r2SCAN with HSE06 band edges gives interstitial H in AgMgVO4 [Pnma] a number of unpaired electrons in the +1 charge state of 0.00, a number of unpaired electrons in the 0 charge state of 1 and a number of unpaired electrons in the -1 charge state of 0.00.
r²SCAN gives the (100) surface plane of monoclinic Ni₄VP₁₆ [C2/c] (terminated by 2 P over P) an E_vac − EF of 5.3 eV.
r2SCAN+rVV10 predicts that the (001) surface plane of triclinic C₁₈H₁₀Cl₈CuF₄N₂S₂ [P-1] (terminated by Cl (out of CCl) over H, H (out of CH), CuC (out of CuC₂), C (out of CH), N and C, from the bulk band edges) has a CBM depth below vacuum of 4.8 eV.
r2SCAN+rVV10 gives rhombohedral PtBa₂Ge [R3m] a calculated E_gap of 0.0 eV.
r2SCAN+rVV10 with HSE06 band edges predicts that interstitial P in In8As7P [F-43m] has a (0/+) level relative to the valence band maximum of 0.32 eV and a (0/+) level's depth below the conduction band minimum of 0.22 eV.
r2SCAN with HSE06 band edges predicts that Mg on the Zn site (Mg_Zn) in trigonal Zn₄MgS₅ [P3m1] (1b site at fractional coordinates 1/3, 2/3, 0.1, optimal growth conditions for forming this defect) has a formation energy (EF = Eg/2) of 0.01 eV.
r²SCAN gives the (201) surface of Zr2Ni2In [P4/mbm] (ending in Ni over Zr) an E_vac − EF of 3.9 eV.
r²SCAN predicts that the interchange of one Co atom and one La atom in monoclinic CoLaC₂ [Cc] (charge: 0) has an antisite pair formation energy (nearby sites) of 7.57 eV.
r2SCAN with HSE06 band edges gives the Li interstitial (Liᵢ) in type-II clathrate germanium [Fd-3m] (in the growth environment that most promotes this defect) a formation energy (EF = Eg/2) of 0.01 eV.
r²SCAN predicts that the (100) surface plane of tetragonal CuTiSi₂ [P4/nmm] (terminated by CuTiSi2 over CuTiSi2) has a surface energy γ of 2.1 J/m².
r2SCAN with HSE06 band edges predicts that a Ni-on-Sc substitution (Ni_Sc) in hexagonal Sc₂O₂S (scandium oxysulfide) [P6₃/mmc] has a (-/0) level relative to the valence band maximum of 0.33 eV, a (-/0) level's depth below the conduction band minimum of 2.85 eV, a (2-/-) level relative to the valence band maximum of 2.69 eV and a (2-/-) level's depth below the conduction band minimum of 0.49 eV.
r2SCAN with HSE06 band edges predicts that a F-on-O substitution (F_O) in rhombohedral TiSc₂CaO₆ [R3] (Wyckoff 9b, (x, y, z) = (0.08, 0.71, 0.28)) (remark: further charges may be stable) has a (0/+) level relative to the valence band maximum of 4.08 eV and a (0/+) level's depth below the conduction band minimum of 1.13 eV.